Os migration by the interstitial mechanism in W2C [P-31m] was studied in r2SCAN, where its osmium Bader net charge in the minimum-energy state equals -0.29 e, its m_Os, lowest-energy state equals 0 Bohr magnetons, its ΔV_rel (ground state) equals 15.5 Å³, its nearest osmium-carbon separation in the lowest-energy state equals 2.17 angstrom and its nearest osmium-tungsten separation in the lowest-energy state equals 2.42 angstrom.
Substitutional Os on the Ir site in IrO2 [P42/mnm] was studied in r2SCAN, where its q_Bader(Os) equals 2.16 e, its magnetic moment on the Os atom equals 0 Bohr magnetons, its relaxation volume equals 0.2 Å³ and its nearest Os–O separation equals 1.92 angstrom.
Within r2SCAN, Os interstitial migration in TiC [Fm-3m] is found to have an osmium Bader net charge in the minimum-energy state of -0.48 e, a m_Os, lowest-energy state of 0 Bohr magnetons, a ΔV_rel (ground state) of 22.4 Å³, a nearest osmium-carbon separation in the lowest-energy state of 2.18 angstrom and a nearest osmium-titanium separation in the lowest-energy state of 2.25 angstrom.
Substitutional Os on the Si site in Ni3Si [Pm-3m] was studied in r2SCAN, where its q_Bader(Os) equals -0.14 e, its magnetic moment on the Os atom equals 0.81 Bohr magnetons, its relaxation volume equals 5.1 Å³ and its nearest Os–Ni separation equals 2.48 angstrom.